Al2SiS in I-42d; mBEEF; harmonic mean of the directional hole effective masses 0.630 m_0
thortveitite-type scandium pyrogermanate, (100) in-plane biaxial strain of +1.5%, no out-of-plane cell relaxation; MS1; computed Eg (direct) 4.773 eV